Simulation summary

Calculations on MoHfN₂ [P-6m2] ((0001) in-plane biaxial strain of +2%, no out-of-plane cell relaxation) with DFT-PBE yield a density of states within about 0.2 eV of the Fermi level of 0.673 states/eV per atom, an energy relative to the unstrained cell of 16.28 meV/atom and a mean in-plane stress, positive in tension of 11.91 GPa.

With PW91, we obtain for Pt₃RuGeSi₃ [Pm] a density of states within about 0.2 eV of the Fermi level of 0.218 states/eV per atom.